Within LAK, TaBiSr₂O₆ (R3̄, no. 148) is found to have a theoretical smallest direct gap of 3.063 eV.

Within HSE06@PBE, Al₆P₅As (P3m1, no. 156) (pressurized to 3 GPa) is found to have a theoretical smallest direct gap of 2.987 eV.

Within PET-OMat-S (machine-learned potential), Pb2Hg2S3Se (P3m1) (remark: without LO-TO splitting) is found to have a top zone-centre optical mode of 245 cm-1.

Within r2SCAN meta-GGA, NbZrHf₄N₆ (P3m1, no. 156) (+3% isotropic strain within the (0001) plane) is found to have an a-axis length of 3.280 Å, a c-axis length of 15.26 Å, a density of 11.47 g/cc, a mean distance to the closest neighbouring atom of 2.261 Å, a minimum first-shell distance around Nb of 2.287 Å and a maximum first-shell Nb–neighbour separation r_max of 2.292 Å.

Within PBE+D4, monoclinic dilithium carbonate is found to have an electron effective mass of 2.12 m₀.

Within PET-MAD-S 1.6+D3(BJ) (machine-learned potential), InGa2Al3N6 (P3m1) (-2% uniaxial strain along [0001]) is found to have an elastic strain energy of 4.513 meV atom⁻¹ and a stress along the uniaxial loading direction (positive for tension) of -6.268 GPa.

Within PBE+D3(BJ), AgO4I (I-42m) (-0.5% biaxial strain in the (001) plane) (remark: doubtful: the gap is so narrow that the bands may be crossed or inverted) is found to have a theoretical bandgap energy of 0.11 eV. Experiment gives unstrained AgO4I (I41/a) a band gap of 1.69 eV (direct).

AlOs₂Mo (Fm3̄m, no. 225) was studied in r²SCAN+rVV10 (remark: without LO-TO splitting), where its top zone-centre optical mode equals 325 cm-1.

Within PBE+D3(BJ), MoW₃S₄Se₄ (Pm, no. 6) (uniaxially strained by +1.5% along [010]) is found to have an a-axis length of 5.547 Å, a lattice parameter b of 3.264 Å, a c-axis length of 12.47 Å, a density of 8.031 g/cc, a mean distance to the closest neighbouring atom of 2.444 Å and a minimum first-shell distance around Se of 2.519 Å.

Within MACE-MPA-0 (machine-learned potential), SnMnBa₂O₆ (P3̄m1, no. 164) (uniaxially strained by -1% along [0001]) is found to have a mean atomic volume of 15.6 Å^3/atom.

Within PBE+D3(BJ), In₂SeS (P6̄m2, no. 187) (uniaxially strained by -1.5% along [112̄0]) is found to have a c-axis length of 16.54 Å, a density of 5.104 g/cc, a mean distance to the closest neighbouring atom of 2.591 Å, a minimum first-shell distance around S of 2.545 Å, a maximum first-shell S–neighbour separation r_max of 2.553 Å and an average transverse strain of 0.391 %.

Within PET-MAD-S 1.6 (machine-learned potential), Zr₅Hf₃Si₈ (Pm, no. 6) is found to have a mean atomic volume of 17.4 Å^3/atom.